| compound | symmetry | functional | theoretical E_gap [eV] |
|---|---|---|---|
| Ga2In4Sb5As | P3m1 | DFT (PBEsol) | 0.00 |
| CaCdZn2Se4 | Pmm2 | HSE06 hybrid DFT | 2.22 |